Q: What does LAK on r²SCAN geometries give for an O atom (bonded to 1 In, 1 Ga and 1 Zn; 3.53 Å from the defect) at an O vacancy holding two H (charge +2; as one H on metal and a hydroxyl; the missing O was bonded to 2 Ga and 2 Zn; nearest metals Ga at 1.8 Å, Ga at 1.9 Å, Zn at 2.6 Å, Zn at 3.4 Å and Zn at 3.6 Å) in low-density non-crystalline InGaZnO4 (mass density 5.24 g/cm³) (remark: such values missed their lab check; a learned potential made the glass; includes a lasting rearrangement of the glass)?
A: The ¹⁷O quadrupolar coupling constant C_Q is 3.97 MHz.